ωB97M-V/SMD//B3LYP-D4 with no outer waters run on aqueous [Zn(C2H6O7P2)(H2O)4], octahedral, singlet, ligand bound by 2 phosphoryl O, protonated at alcohol O and phosphoryl O ×2; ligand, in any protonation state: 1-hydroxyethane-1,1-diphosphonate finished: continuum solvation energy = -208.0 kJ/mol, dipole moment = 12.86 D